Computed values

Sn2PbO3 in #129, In-on-Sn substitution (site 2 of 2), 1/8 substitution by rev-vdW-DF2 (remark: doubtful) → total magnetic moment per cell 0.304 Bohr magnetons, maximum local spin moment 0.062 Bohr magnetons